First-principles data

ZrW15C16 (Fmm2) / r²SCAN / shear modulus: 261 GPa / elastic modulus (E): 638 GPa